compound; case; method; remark; result
surface reaction CHNC_ads → CH_ads + CN_ads at the Co/Si-terminated (100) surface of CoSi; -; harmonic transition-state theory on RPBE//rev-vdW-DF2; -; "log10(k1/s⁻¹), forward step, T = 200 °C 4.1; log10(k1/s⁻¹), forward step, T = 300 °C 5.8; log10(k1/s⁻¹), forward step, T = 400 °C 7.0; log10 of the backward rate constant in site⁻¹ s⁻¹ at 300 °C and unit coverages 4.6"
unsupported 8-cation-layer HfO2 (110) slab cleaved from the monoclinic P21/c phase; Cl substituted for O at 2 Cl per O, 1 O replaced per 38 Å² on each face; r2SCAN+rVV10; not checked against measurements; "surface stress component parallel to the 5.25 Å lattice vector (positive = tensile) -1.14 N/m; surface stress ⊥ 5.25 Å cell edge (+ tensile, − compressive) 0.28 N/m; magnitude of the surface shear stress along the 5.25 Å cell edge 0.13 N/m"